First-principles data

r²SCAN predicts that Mg3PdPt2Ga3 [P-62m] has an absorption cross section per particle volume (C$_{abs}$/V) for a small sphere immersed in water, 400 to 700 nm of 23 μm²/μm³ and an absorption cross section per particle volume (C$_{abs}$/V) for a small sphere immersed in water, 700 to 1350 nm of 3.0 μm²/μm³.